DFT results

formula & system & theory & remark & result \\
\hline
the gas-phase ion-pair formation e⁻ + InMe2I → InMeI⁺ + CH3⁻ + e⁻ & - & B2GP-PLYP-D3(BJ)//ωB97X-D3(BJ) & not checked against measurements & thermodynamic threshold energy at 0 K 9.20 eV \\
2-atom W cluster on the clean buckled-dimer Si(100)-p(2×2) surface & lowest flat-lying form & r2SCAN+rVV10 & may include a change of the surface itself & d_min(W-W) in the cluster 2.33 angstrom; d_min(Si_surf) 2.53 angstrom; Σq_Bader over the cluster atoms 0.87 e; Hirshfeld-partitioned net spin moment on the supported cluster 1.0 μB; adhesion energy of the cluster to the support, without cluster relaxation energy (positive = attractive) 8.61 eV \\
gas-phase reaction Al(C2H5)2I → Al(C2H5)(CH2)I + CH3 & - & r2SCAN+rVV10//PBE0-D3(BJ) & not checked against measurements & 298 K enthalpy of reaction 314.4 kJ mol⁻¹ \\
the reaction Mo(H2O)(NH2)* → Mo(NH2)* + H2O* on Mo/N-terminated β-Mo2N(001) & - & harmonic transition-state theory on r2SCAN+rVV10//rev-vdW-DF2 & the same calculation in rev-vdW-DF2 missed its lab check on barriers; the saddle is mainly another motion than the bond's breaking & lg(k_fwd/s⁻¹) at 200 °C 6.6; lg(k_fwd/s⁻¹) at 300 °C 7.8; lg(k_fwd/s⁻¹) at 400 °C 8.6; lg(k_rev/s⁻¹) at 300 °C, site-normalised, unit coverages 8.7 \\